Calculated properties

Compound & Space group & Method & Remark & Heat of formation [eV atom⁻¹] \\
\hline
ordered AlTe0.5Se0.5 & P-6m2 & PBEsol+D3(BJ) & doubtful: it includes the strain energy of another functional's geometry & -0.36 \\